compound & system & functional & remark & result \\
\hline
W-site Sn in amorphous Ru$_{46}$W$_{28}$N$_{26}$ & mean over sites & PBEsol on r2SCAN geometries & not checked against measurements; a learned potential made the glass; only 2 sites gave a value & substitutional formation energy referenced to bulk Sn and bulk W 1.73 eV \\
one H-for-Si substitution 5.3 Å deep in ZrSi$_2$(021) with Si termination & axes c < a < b, H sits at the side of the vacancy, whose formation is included & rev-vdW-DF2 & this method missed its lab check on pure metals & defect formation energy of substitutional H at Si site, referenced to gaseous ½ H$_2$ and elemental solid Si 2.19 eV \\
one H atom filling a single Sc vacancy in the top atomic layer of the Sc-terminated (010) facet of ScSi & axes c < a < b, H sits at the side of the vacancy, whose formation is included & rev-vdW-DF2 & this method missed its lab check on pure metals & defect formation energy of substitutional H at Sc site, referenced to gaseous ½ H$_2$ and elemental solid Sc 1.97 eV; segregation energy relative to the equivalent site 4.8 Å below the surface (negative if this site is favored) -1.12 eV \\
Mo in place of one Si atom 4.5 Å below the Mo/Si-terminated tetragonal MoSi2(110) surface & - & RPBE on rescaled rev-vdW-DF2 geometries & the same calculation in rev-vdW-DF2 missed its lab check on pure metals & substitution energy of Mo for Si relative to bulk Mo and bulk Si 2.99 eV \\
Zr-site Si in amorphous Zr$_{41}$Si$_{11}$N$_{48}$ & mean over sites & PBEsol on r2SCAN geometries & not checked against measurements; a learned potential made the glass & substitutional formation energy referenced to bulk Si and bulk Zr 2.23 eV \\
substitutional Sn at the Ti site 0.4 Å below the Si/Ti-terminated TiSi(210) surface & axes b < c < a, Sn relaxes off the site & r2SCAN+rVV10 on rescaled rev-vdW-DF2 geometries & the same calculation in rev-vdW-DF2 missed its lab check on pure metals & E$_f$(Sn_Ti) with μ_Sn from solid α-Sn and μ_Ti from solid Ti 2.12 eV; segregation energy relative to the equivalent site 5.1 Å below the surface (negative if this site is favored) -2.77 eV \\
Rh in place of one Si atom 3.2 Å below the Si-terminated Mo3Si(110) surface & - & BEEF-vdW on rescaled rev-vdW-DF2 geometries & the same calculation in rev-vdW-DF2 missed its lab check on pure metals & substitution energy of Rh for Si relative to bulk Rh and bulk Si 1.27 eV \\
Ni in place of one Al atom 5.7 Å below the Al-terminated NiAl(100) surface & - & r2SCAN+rVV10 on rescaled rev-vdW-DF2 geometries & the same calculation in rev-vdW-DF2 missed its lab check on pure metals; the clean slab may be magnetic & substitutional formation energy referenced to ferromagnetic solid Ni and to solid Al 1.24 eV \\
Pd in place of one Cu atom 4.1 Å below the Cu(111) surface & - & RPBE on rescaled rev-vdW-DF2 geometries & the same calculation in rev-vdW-DF2 missed its lab check on pure metals & substitution energy of Pd for Cu relative to bulk Pd and bulk Cu -0.45 eV \\
substitutional Br at the Ru site 4.2 Å below the Al/Ru-terminated RuAl(110) surface & - & BEEF-vdW on rescaled rev-vdW-DF2 geometries & the same calculation in rev-vdW-DF2 missed its lab check on pure metals & ΔE for host + HBr(g) → host with Br replacing one Ru + ½ H$_2$(g) + Ru(s) 3.79 eV \\
Mg on Ti's site in amorphous Ti38B25N37 & mean over sites & DFT (r2SCAN) & not checked against measurements; a learned potential made the glass & substitutional formation energy referenced to bulk Mg and bulk Ti 1.48 eV \\
Ti on Cu's site in amorphous Cu50Zr50 & mean over sites & RPBE on r2SCAN geometries & not checked against measurements; a learned potential made the glass & substitutional formation energy referenced to bulk Ti and bulk Cu 0.76 eV \\
Zr on W's site in amorphous W2C & mean over sites & PBEsol on r2SCAN geometries & not checked against measurements; a learned potential made the glass & substitutional formation energy referenced to bulk Zr and bulk W -1.13 eV \\
Sn_Ti defect at a depth of 2.8 Å in Si/Ti-terminated C54-TiSi$_2$(131) & axes a < b < c & r2SCAN+rVV10 on rescaled rev-vdW-DF2 geometries & the same calculation in rev-vdW-DF2 missed its lab check on pure metals & E$_f$(Sn_Ti) with μ_Sn from solid α-Sn and μ_Ti from solid Ti 4.52 eV; segregation energy relative to the equivalent site 4.6 Å below the surface (negative if this site is favored) 0.13 eV \\
Rh in place of one Al atom in the top plane of the Al/Rh-terminated RhAl(110) surface & - & rev-vdW-DF2 & this method missed its lab check on pure metals & substitution energy of Rh for Al relative to bulk Rh and bulk Al 2.63 eV; segregation energy relative to the equivalent site 4.3 Å below the surface (negative if this site is favored) -0.46 eV \\
Al in place of one N atom 4.3 Å below the TiN(100) surface & - & rev-vdW-DF2 & this method missed its lab check on pure metals; run without spin, though it may be magnetic & replacement energy of N by Al, with solid Al as the Al source and gaseous NH$_3$ minus 3/2 H$_2$ as the N reservoir 8.08 eV \\
isolated Zn impurity on an outermost-layer site of the (100) surface of ferromagnetic Ni & - & RPBE on rescaled rev-vdW-DF2 geometries & the same calculation in rev-vdW-DF2 missed its lab check on pure metals & E$_{sub}$ (Zn from Zn(s), Ni to FM Ni(s)) -0.90 eV; segregation energy relative to the equivalent site 5.2 Å below the surface (negative if this site is favored) -0.50 eV \\
Ni substituted for one N atom 0.8 Å below the N-terminated ε-TaN(10$\bar{1}$1) surface & Ni relaxes off the site & RPBE on rescaled rev-vdW-DF2 geometries & the same calculation in rev-vdW-DF2 missed its lab check on pure metals & substitution energy (Ni taken from ferromagnetic solid Ni, N returned to gaseous NH3 minus 3/2 H2) 1.27 eV; segregation energy relative to the equivalent site 4.8 Å below the surface (negative if this site is favored) -3.65 eV \\
Hf in place of one Si atom 3.8 Å below the Co/Si-terminated CoSi2(110) surface & - & RPBE on rescaled rev-vdW-DF2 geometries & the same calculation in rev-vdW-DF2 missed its lab check on pure metals & substitution energy of Hf for Si relative to bulk Hf and bulk Si 0.33 eV \\
S in place of one Mo atom 2.5 Å below the Mo(111) surface & - & rev-vdW-DF2 & this method missed its lab check on pure metals & E$_f$(S_Mo) referenced to H$_2$S(g) − H$_2$(g) and solid Mo 1.24 eV; segregation energy relative to the equivalent site 5.2 Å below the surface (negative if this site is favored) -0.02 eV \\
W-site In in amorphous WSi$_2$ & mean over sites & PBEsol on r2SCAN geometries & not checked against measurements; a learned potential made the glass & substitutional formation energy referenced to bulk In and bulk W 2.39 eV \\
substitutional H impurity at a lattice site 2.1 Å beneath the (0001) surface of Ru & H sits at the side of the vacancy, whose formation is included & rev-vdW-DF2 & this method missed its lab check on pure metals & defect formation energy of substitutional H at Ru site, referenced to gaseous ½ H$_2$ and elemental solid Ru 2.33 eV; segregation energy relative to the equivalent site 4.2 Å below the surface (negative if this site is favored) -0.27 eV \\
Ir in place of one Pd atom 1.9 Å below the Pd(100) surface & - & rev-vdW-DF2 & this method missed its lab check on pure metals & substitution energy of Ir for Pd relative to bulk Ir and bulk Pd 0.35 eV; segregation energy relative to the equivalent site 3.9 Å below the surface (negative if this site is favored) 0.04 eV \\
substitutional S at the Co site 0.2 Å below the Al/Co-terminated CoAl(110) surface & S relaxes off the site & rev-vdW-DF2 & this method missed its lab check on pure metals & reaction energy for replacing one Co with S, consuming H$_2$S(g) and forming H$_2$(g) and ferromagnetic Co(s) -1.39 eV; segregation energy relative to the equivalent site 4.1 Å below the surface (negative if this site is favored) -4.01 eV \\